Calculated properties

* Hf diffusion along the Σ5 (210)[001] symmetric tilt grain boundary in fcc Cu: RPBE (remark: the same calculation in r2SCAN missed its lab check) segregation energy relative to the most stable site in bulk Cu (negative = favourable) -0.94 eV